one Sn atom filling a single Si vacancy 2.1 Å beneath the Sc-terminated (010) facet of ScSi (c < a < b setting) was studied in rev-vdW-DF2, where its height of Sn above the clean surface's top atoms equals -2.14 Å, its displacement of Sn from the lattice site equals 0.07 Å, its distance from Sn to the nearest Si equals 2.70 Å, its distance from Sn to the nearest Sc equals 2.80 Å, its Bader charge of Sn equals -1.15 e and its largest displacement of a host atom equals 0.20 Å.